DFT results

When trigonal NiSrSeO6 (space group P312) (at 6 GPa) is calculated with r2SCAN, the relative volume change is -4.520 %.
When Hf2TiSiO8 (space group I-4m2) (at 6 GPa) is calculated with r2SCAN, the relative volume change is -2.518 %.
We ran PBEsol on rhombohedral Ga3BP4 (space group R3m) (at 20 GPa) and found that its relative volume change is -14.18 %.
When MgZn2O3 (space group I-4m2) (at 4 GPa) is calculated with r2SCAN, the relative volume change is -2.622 %.
We ran r2SCAN on tetragonal Mg2Cd3SeTe4 (space group I-4m2) (at 4 GPa) and found that its relative volume change is -7.902 %.
When rhombohedral GaIn3PSb3 (space group R3m) (at 1.5 GPa) is calculated with r2SCAN, the relative volume change is -2.781 %.
When TiPt2Se6 (space group P-3m1) (at 8 GPa) is calculated with r²SCAN+D3(BJ), the relative volume change is -12.42 %.
We ran r2SCAN on rhombohedral SnGe (space group R-3m) (at 0.5 GPa) and found that its relative volume change is -0.959 %.
When hexagonal SiC (space group P-6m2) (at 3 GPa) is calculated with r²SCAN+rVV10, the relative volume change is -7.630 %.
When trigonal Al2CaC2 (space group P-3m1) (at 2 GPa) is calculated with r2SCAN, the relative volume change is -1.460 %.
When CrRh4CuGa2 (space group P4/mmm) (at 5 GPa) is calculated with r2SCAN, the relative volume change is -2.195 %.
We ran r²SCAN+D3(BJ) on trigonal Pt5Se6Te4 (space group P3m1) (at 1 GPa) and found that its relative volume change is -1.889 %.
We ran r2SCAN on GaAl4N5 (space group R3m) (at 8 GPa) and found that its relative volume change is -3.501 %.
When rhombohedral In4GaAs3P2 (space group R3m) (at 2 GPa) is calculated with r2SCAN, the relative volume change is -2.914 %.
We ran r2SCAN on tetragonal BeCN2 (space group I-42d) (at 6 GPa) and found that its relative volume change is -6.006 %.
We ran r2SCAN on trigonal AlInPAs (space group P3m1) (at 3 GPa) and found that its relative volume change is -3.750 %.
We ran HSE06 on tetragonal Cd4SSe2Te (space group P-4m2) (at 6 GPa) and found that its relative volume change is -9.328 %.
We ran r2SCAN on rhombohedral HgNa3F6 (space group R3) (at 8 GPa) and found that its relative volume change is -13.19 %.
We ran r2SCAN on rhombohedral In5As4Sb (space group R3m) (at 2 GPa) and found that its relative volume change is -3.386 %.
We ran r2SCAN on trigonal GeSi2 (space group P-3m1) (at 0.5 GPa) and found that its relative volume change is -0.553 %.
We ran HSE06 on YSc2AlN4 (space group R-3m) (at 9 GPa) and found that its relative volume change is -3.870 %.
We ran r2SCAN on KRhF6 (space group R-3) (at 5 GPa) and found that its relative volume change is -13.47 %.
When tetragonal CuAgCoTi (space group P4mm) (at 8 GPa) is calculated with r2SCAN, the relative volume change is -4.812 %.
We ran r2SCAN on tetragonal CdRb2F2Cl2 (space group I4/mmm) (at 3 GPa) and found that its relative volume change is -7.708 %.